Simulation summary

PtTiSi$_{2}$ (space group Pmn2$_{1}$) by DFT-PBE => density of states within about 0.2 eV of the Fermi level 0.376 states/eV per atom